1. Ca3SnTe4 (space group #166): the study of doping limits (r2SCAN, against HSE06's band edges) lowest Fermi level attainable by p-type doping, referenced to the VBM -0.35 eV, n-type Fermi-level pinning position below the conduction band edge 1.08 eV
2. Ag2CdSnSeS3 (space group #7): the study of doping limits (r2SCAN+rVV10, against HSE06's band edges) lowest Fermi level attainable by p-type doping, referenced to the VBM 0.55 eV, n-type Fermi-level pinning position below the conduction band edge 0.136 eV
3. BeSiP2 (space group #122): the study of doping limits (r2SCAN, against HSE06's band edges) lowest Fermi level attainable by p-type doping, referenced to the VBM 0.00 eV, n-type Fermi-level pinning position below the conduction band edge -0.36 eV
4. ordered Cd0.25Zn0.75O (space group #121): the study of doping limits (r2SCAN, against HSE06's band edges) lowest Fermi level attainable by p-type doping, referenced to the VBM 0.16 eV, n-type Fermi-level pinning position below the conduction band edge -1.89 eV
5. LaYO3 (space group Ibca): the study of doping limits (r2SCAN, against HSE06's band edges) lowest Fermi level attainable by p-type doping, referenced to the VBM 0.67 eV, n-type Fermi-level pinning position below the conduction band edge -0.09 eV, min(n-type doping limit below CBM, p-type doping limit above VBM) -0.09 eV
6. BiCuTe2 (space group P3m1): the study of doping limits (r2SCAN+rVV10, against HSE06's band edges) lowest Fermi level attainable by p-type doping, referenced to the VBM -0.16 eV, n-type Fermi-level pinning position below the conduction band edge 0.85 eV, higher of the two doping limits, each measured into the gap from its band edge 0.85 eV
7. Zn3TeSe2 (space group #156): the study of doping limits (r2SCAN+rVV10, against HSE06's band edges) lowest Fermi level attainable by p-type doping, referenced to the VBM -0.78 eV, n-type Fermi-level pinning position below the conduction band edge -0.10 eV
8. KSn3As3 (space group #62): the study of doping limits (r2SCAN, against HSE06's band edges) lowest Fermi level attainable by p-type doping, referenced to the VBM -0.23 eV
9. BaZn2O3 (space group #36): the study of doping limits (r2SCAN, against HSE06's band edges) lowest Fermi level attainable by p-type doping, referenced to the VBM 0.42 eV, n-type Fermi-level pinning position below the conduction band edge 0.27 eV
10. K2BaTa2O7 (space group #139): the study of doping limits (r2SCAN, against HSE06's band edges) lowest Fermi level attainable by p-type doping, referenced to the VBM 1.34 eV
11. AgMgGaTe3 (space group #122): the study of doping limits (r2SCAN+rVV10, against HSE06's band edges) lowest Fermi level attainable by p-type doping, referenced to the VBM 0.42 eV, n-type Fermi-level pinning position below the conduction band edge 0.63 eV
12. ZnGaAsS (space group #160): the study of doping limits (r2SCAN, against HSE06's band edges) lowest Fermi level attainable by p-type doping, referenced to the VBM -0.33 eV, n-type Fermi-level pinning position below the conduction band edge 0.38 eV
13. Zn2SnSiP4 (space group #82): the study of doping limits (r2SCAN+rVV10, against HSE06's band edges) lowest Fermi level attainable by p-type doping, referenced to the VBM 0.05 eV, n-type Fermi-level pinning position below the conduction band edge 0.35 eV
14. BiGeSe3 (space group #162): the study of doping limits (r2SCAN+rVV10, against HSE06's band edges) lowest Fermi level attainable by p-type doping, referenced to the VBM -0.28 eV
15. ZnBe2S3 (space group #36): the study of doping limits (r2SCAN+rVV10, against HSE06's band edges) lowest Fermi level attainable by p-type doping, referenced to the VBM -0.53 eV, n-type Fermi-level pinning position below the conduction band edge 1.33 eV
16. CuZn2AlS4 (space group #82): the study of doping limits (r2SCAN, against HSE06's band edges) lowest Fermi level attainable by p-type doping, referenced to the VBM 0.43 eV, n-type Fermi-level pinning position below the conduction band edge 1.10 eV, min(n-type doping limit below CBM, p-type doping limit above VBM) 0.43 eV
17. In2AlP3 (space group #44): the study of doping limits (r2SCAN+rVV10, against HSE06's band edges) lowest Fermi level attainable by p-type doping, referenced to the VBM -0.25 eV, n-type Fermi-level pinning position below the conduction band edge -0.23 eV
18. BaSrZnWO6 (space group F-43m): the study of doping limits (r2SCAN, against HSE06's band edges) lowest Fermi level attainable by p-type doping, referenced to the VBM 1.63 eV
19. Zn2AlO2N (space group #29): the study of doping limits (r2SCAN, against HSE06's band edges) lowest Fermi level attainable by p-type doping, referenced to the VBM 2.00 eV, n-type Fermi-level pinning position below the conduction band edge 0.29 eV, min(n-type doping limit below CBM, p-type doping limit above VBM) 0.29 eV
20. Y2MgSe4 (space group Fd-3m): the study of doping limits (r2SCAN+rVV10, against HSE06's band edges) lowest Fermi level attainable by p-type doping, referenced to the VBM 0.48 eV, n-type Fermi-level pinning position below the conduction band edge -0.643 eV
21. LuBiO3 (space group #161): the study of doping limits (r2SCAN, against HSE06's band edges) lowest Fermi level attainable by p-type doping, referenced to the VBM 1.29 eV
22. PbSO3 (space group P21/m): the study of doping limits (r2SCAN, against HSE06's band edges) lowest Fermi level attainable by p-type doping, referenced to the VBM 1.11 eV
23. Mg4TiN4 (space group #63): the study of doping limits (r2SCAN, against HSE06's band edges) lowest Fermi level attainable by p-type doping, referenced to the VBM 1.35 eV, n-type Fermi-level pinning position below the conduction band edge 0.37 eV, min(n-type doping limit below CBM, p-type doping limit above VBM) 0.37 eV
24. Ba5(BO3)3Cl (space group #20): the study of doping limits (r2SCAN, against HSE06's band edges) lowest Fermi level attainable by p-type doping, referenced to the VBM 0.69 eV
25. Li4Bi2O5 (space group #2): the study of doping limits (r2SCAN, against HSE06's band edges) lowest Fermi level attainable by p-type doping, referenced to the VBM 1.07 eV
26. MgSeO4 (space group #63): the study of doping limits (r2SCAN, against HSE06's band edges) lowest Fermi level attainable by p-type doping, referenced to the VBM 1.26 eV
27. Sn3GeO5 (space group #4): the study of doping limits (r2SCAN, against HSE06's band edges) lowest Fermi level attainable by p-type doping, referenced to the VBM 0.38 eV
28. orthorhombic ZnGeN2 (space group #33): the study of doping limits (r2SCAN, against HSE06's band edges) lowest Fermi level attainable by p-type doping, referenced to the VBM 1.24 eV, n-type Fermi-level pinning position below the conduction band edge -0.02 eV, higher of the two doping limits, each measured into the gap from its band edge 1.24 eV
29. ordered Mg0.2Zn0.8Se (space group #82): the study of doping limits (r2SCAN+rVV10, against HSE06's band edges) lowest Fermi level attainable by p-type doping, referenced to the VBM -0.29 eV, n-type Fermi-level pinning position below the conduction band edge 0.02 eV
30. Cu4HfTe4 (space group #215): the study of doping limits (r2SCAN, against HSE06's band edges) lowest Fermi level attainable by p-type doping, referenced to the VBM 0.11 eV, n-type Fermi-level pinning position below the conduction band edge 1.72 eV
31. Zn2GaO2N (space group #36): the study of doping limits (r2SCAN, against HSE06's band edges) lowest Fermi level attainable by p-type doping, referenced to the VBM 1.98 eV, n-type Fermi-level pinning position below the conduction band edge -0.74 eV
32. Ca4ZnO5 (space group #166): the study of doping limits (r2SCAN, against HSE06's band edges) lowest Fermi level attainable by p-type doping, referenced to the VBM 0.94 eV, n-type Fermi-level pinning position below the conduction band edge 1.106 eV